formula, symmetry, functional, "volume in a learned potential, at its own relaxed structure [Å³ per atom]", "formation energy in a learned potential, at its own relaxed structures [eV per atom]", "energy above rivals in a learned potential, at its own relaxed structures [meV per atom]"
Ca2PH2, P-3m1, "the learned potential PET-MAD, at its own relaxed structure and not DFT's", 17.64, -0.727, 186
Sr3Pd2Bi4I2, I4/mmm, "the learned potential PET-MAD, at its own relaxed structure and not DFT's", 32.04, -0.978, 66
Ba2NaO, P4/nmm, "the learned potential PET-MAD, at its own relaxed structure and not DFT's", 39.51, -1.246, 187
AlBeB4, Cmmm, "the learned potential PET-MAD, at its own relaxed structure and not DFT's", 7.86, 0.107, 195
BiAuTh, P4/nmm, "the learned potential PET-MAD, at its own relaxed structure and not DFT's", 28.28, -0.682, 47
Zr3Sb, Pm-3n, "the learned potential PET-MAD, at its own relaxed structure and not DFT's", 22.19, -0.538, 48
SrPtSb-type PtBaAs, -, "the learned potential PET-MAD, at its own relaxed structure and not DFT's", 25.97, -1.147, 28
NbAlMg2O6, R3, "the learned potential PET-MAD, at its own relaxed structure and not DFT's", 10.05, -3.044, 50
CaLi2Ge2, R-3m, "the learned potential PET-MAD, at its own relaxed structure and not DFT's", 20.09, -0.510, 34
LaNaGeTe4, P2_1, "the learned potential PET-MAD, at its own relaxed structure and not DFT's", 35.72, -0.959, 63
HfZn2N2, R-3m, "the learned potential PET-MAD, at its own relaxed structure and not DFT's", 15.28, -0.752, 198
Tl2Cd2Te3, R-3m, "the learned potential PET-MAD, at its own relaxed structure and not DFT's", 35.89, -0.448, 52
Ge5Te4I2, Pm, "the learned potential PET-MAD, at its own relaxed structure and not DFT's", 30.61, -0.083, 48
Be2Th3Si3O, P-62m, "the learned potential PET-MAD, at its own relaxed structure and not DFT's", 20.14, -1.129, 128
RhSi2P2, P2_1, "the learned potential PET-MAD, at its own relaxed structure and not DFT's", 16.25, -0.409, 122
Cd3Hg5Se4, P3m1, "the learned potential PET-MAD, at its own relaxed structure and not DFT's", 28.09, -0.382, 44
MgAuIn, F-43m, "the learned potential PET-MAD, at its own relaxed structure and not DFT's", 22.44, -0.425, 3
Bi3Pd3Cs, P6_3/m, "the learned potential PET-MAD, at its own relaxed structure and not DFT's", 31.19, -0.338, 42
PdBiO, P4/nmm, "the learned potential PET-MAD, at its own relaxed structure and not DFT's", 17.69, -0.562, 262
GaTc6Hf, I4/mmm, "the learned potential PET-MAD, at its own relaxed structure and not DFT's", 14.96, -0.245, 36
PtY2Te2, R-3m, "the learned potential PET-MAD, at its own relaxed structure and not DFT's", 31.53, -1.268, 307
ScTh2Te4, C2/m, "the learned potential PET-MAD, at its own relaxed structure and not DFT's", 32.40, -1.390, 32
InIr3B, Pm-3m, "the learned potential PET-MAD, at its own relaxed structure and not DFT's", 14.16, -0.172, 81
NiCaC, P4_2/mmc, "the learned potential PET-OMATPES, at its own relaxed structure and not DFT's", 15.90, -0.049, 177
Li6BaPd, Immm, "the learned potential PET-MAD, at its own relaxed structure and not DFT's", 25.67, -0.073, 89
Na3Cl2, P-3m1, "the learned potential PET-MAD, at its own relaxed structure and not DFT's", 26.06, -1.621, 62
Ga5Zr11, P1, "the learned potential PET-MAD, at its own relaxed structure and not DFT's", 21.17, -0.380, 148
PdKH4, C2/c, "the learned potential PET-MAD, at its own relaxed structure and not DFT's", 13.80, -0.169, 67
ZrPtBi, F-43m, "the learned potential PET-MAD, at its own relaxed structure and not DFT's", 23.27, -0.764, 43
TlThLa2, P4/mmm, "the learned potential PET-MAD, at its own relaxed structure and not DFT's", 31.57, -0.209, 124
TaHfCaN3, P3m1, "the learned potential PET-MAD, at its own relaxed structure and not DFT's", 11.97, -1.592, 60